Calculated properties

crystal & space group & case & functional & remark & result & experiment \\
\hline
AgVS2 & P63/mmc & - & WC & - & spectral reflectance at 589 nm 44.34 %; refractive index n (λ = 589 nm) 2.478; imaginary part of the refractive index at 589 nm 2.390; refractive index n (λ = 193 nm) 1.144; imaginary part of the refractive index at 193 nm 1.782 & - \\
simple hexagonal Si & P6/mmm & started as P6/mmm & GGA-PBEsol & - & spectral reflectance at 589 nm 71.09 %; refractive index n (λ = 589 nm) 5.186; imaginary part of the refractive index at 589 nm 5.787; refractive index n (λ = 193 nm) 0.400; imaginary part of the refractive index at 193 nm 2.815 & Si (Fd-3m): refractive index = 3.42 (mid-infrared) \\
Cu$_{4}$Ag$_{3}$Sn$_{3}$ & P3m1 & - & OFR2 & - & spectral reflectance at 589 nm 81.42 %; refractive index n (λ = 589 nm) 1.094; imaginary part of the refractive index at 589 nm 4.378; refractive index n (λ = 193 nm) 0.795; imaginary part of the refractive index at 193 nm 1.664 & - \\
Ta$_{5}$AgIn$_{4}$ & P4/mmm & at 8 GPa & r²SCAN & doubtful & spectral reflectance at 589 nm 56.38 %; refractive index n (λ = 589 nm) 2.349; imaginary part of the refractive index at 589 nm 3.213 & - \\